{"compound": "Ti3Ga3Al2", "space_group": "Pmmm", "method": "GGA-PBEsol", "lowest optical phonon at the zone centre (negative if imaginary) [cm⁻¹]": 114.2}
{"compound": "NpCl3", "space_group": "P63/m", "system": "+1% uniaxial strain along [0001]", "method": "GGA-PBEsol", "largest spin moment on one atom [μB]": 3.932, "energy relative to the unstrained cell [meV/atom]": 0.294, "uniaxial stress, positive in tension [GPa]": 0.421}
{"compound": "MoV2O8", "space_group": "Cmm2", "system": "+1.5% uniaxial strain along [100]", "method": "PET-MAD-S 1.6 (machine-learned potential)", "energy relative to the unstrained cell [meV/atom]": 1.674, "uniaxial stress, positive in tension [GPa]": 2.743}
{"compound": "Cd6S5Se", "space_group": "R3m", "system": "at 1 GPa", "method": "r²SCAN", "change in volume [%]": -1.587}
{"compound": "InHgAsS", "space_group": "R3m", "method": "HSE", "volume [Å³/atom]": 27.3}
{"compound": "Ta12CoRh3", "space_group": "Fm-3", "method": "GGA-PBEsol", "density of states within about 0.4 eV of the Fermi level [states/eV per atom]": 0.709}
{"compound": "Lu2GeBr2", "space_group": "P-3m1", "method": "r2SCAN+D3(BJ)", "volume [Å³/atom]": 27.2}
{"compound": "C2H6S2", "space_group": "P2_12_12_1", "method": "HSE06+D3(BJ)", "volume [Å³/atom]": 11.3}
{"compound": "Pb2CdO3", "space_group": "I4/mmm", "method": "HSE", "calculated smallest direct gap [eV]": 2.056, "hole mass (harmonic mean over directions) [m_e]": 0.526}
{"compound": "Nb4TiC5", "space_group": "R-3m", "method": "r2SCAN+rVV10", "density of states within about 0.2 eV of the Fermi level [states/eV per atom]": 0.293}
{"compound": "EuBa2Sb2", "space_group": "P-3m1", "method": "r²SCAN", "bulk modulus [GPa]": 28}
{"compound": "GaNbZrC", "space_group": "P-6m2", "method": "PET-OMat-S (machine-learned potential)", "lowest optical phonon at the zone centre (negative if imaginary) [cm⁻¹]": 70.64}